Simulation summary

Within PBEsol, the F-decorated Σ9 (221)[1-10] symmetric tilt grain boundary in fcc Cu (1.3 solute atoms per nm²) (remark: the same calculation in r2SCAN missed its lab check) is found to have a segregation energy from its most stable site in bulk Cu (negative if bound) (most stable site) of -0.71 eV.